At the r2SCAN meta-GGA level, pyrochlore La2Ti2O7 (Fd-3m) shows a bulk modulus of 189 GPa.
According to r2SCAN+rVV10, rubidium yttrium tantalum oxide (RbY4TaO9) (P2_1/m, monoclinic) has a bulk modulus of 126 GPa.
According to r2SCAN meta-GGA, ordered ScSe0.5S0.5 (R-3m, rhombohedral) has a bulk modulus of 96 GPa.
At the r2SCAN meta-GGA level, LiYGe (Pnma) shows a bulk modulus of 61 GPa.
At the r2SCAN meta-GGA level, lithium platinum arsenide (Li2Pt3As) (R-3m, rhombohedral) shows a bulk modulus of 134 GPa.
At the GGA-PBEsol level, Ca7PtGa16Se16S16 (P2) shows a bulk modulus of 36 GPa.
According to r2SCAN meta-GGA, Ca4 Cd3 Hf8 O24 Zn1 (P-1, triclinic) has a bulk modulus of 144 GPa.
At the r2SCAN+rVV10 level, B1 C3 Cl3 O6 (R3, rhombohedral) shows a bulk modulus of 7 GPa.
According to r2SCAN meta-GGA, Re5Tc2CN2 (P-6m2) has a bulk modulus of 403 GPa.
At the r2SCAN+rVV10 level, Cr2 Ge1 O11 Sc2 (R-3, rhombohedral) shows a bulk modulus of 44 GPa.
According to r2SCAN+rVV10, CoGaS3 (P-3m1) has a bulk modulus of 51 GPa.
According to GGA-PBEsol, barium palladium oxide (Ba9Pd6O2) (R-3, rhombohedral) has a bulk modulus of 31 GPa.
According to r2SCAN meta-GGA, the Ba-Cu-Al compound BaCu11Al2 (Ibam, orthorhombic) has a bulk modulus of 106 GPa.
According to r2SCAN+rVV10, cadmium beryllium sulfide (CdBe3S4) (P2_1, monoclinic) has a bulk modulus of 88 GPa.
According to r2SCAN+rVV10, Pd8BiS (I4/mmm) has a bulk modulus of 92 GPa.
At the r2SCAN meta-GGA level, cesium lithium niobium oxide (CsLi11Nb12O24) (P-3, trigonal) shows a bulk modulus of 122 GPa.
According to r2SCAN+U, barium molybdenum oxide (Ba2MoO5) (Pna2_1, orthorhombic) has a bulk modulus of 68 GPa.
According to r2SCAN meta-GGA, the Ti-Au-Al compound TiAuAl2 (P4/mmm, tetragonal) has a bulk modulus of 137 GPa.
At the r2SCAN+rVV10 level, Ag1 Ba8 F8 Li3 Na4 Te8 (Pmm2, orthorhombic) shows a bulk modulus of 39 GPa.
According to r2SCAN meta-GGA, Ac2Sn2O7 (Fd-3m) has a bulk modulus of 163 GPa.
At the r2SCAN+rVV10 level, gadolinium oxide (GdO2) (C2/m, monoclinic) shows a bulk modulus of 155 GPa.
At the r2SCAN meta-GGA level, bismuth rhodium oxide (BiRhO3) (Cmcm, orthorhombic) shows a bulk modulus of 152 GPa.
According to r2SCAN meta-GGA, O9 Si2 Sr3 Zr1 (P-3m1, trigonal) has a bulk modulus of 197 GPa.
According to r2SCAN meta-GGA, the La-Ni-Zn compound LaNi2Zn3 (P6/mmm, hexagonal) has a bulk modulus of 105 GPa.